Simulation summary

Calculations on a MoTe₂/WTeS heterobilayer with r2SCAN+rVV10 with HSE06 band edges yield an electron barrier from the lower sheet into the upper of 0.586 eV.

Calculations on MoSe2 on GeH with r2SCAN+rVV10 with HSE06 band edges yield an electron barrier from the lower sheet into the upper of -0.659 eV.